Computed values

CdZnInSbTe2 (space group Pmn21) by r2SCAN+rVV10 → density 5.72 g/cm³, energy above competing phases 17 meV/atom, cohesive energy 2.64 eV/atom
Bi7Te (space group Pnnm) by r2SCAN+rVV10 → density 9.44 g/cm³, energy above competing phases 28 meV/atom, cohesive energy 2.57 eV/atom, states at Fermi level 0.15 per eV per atom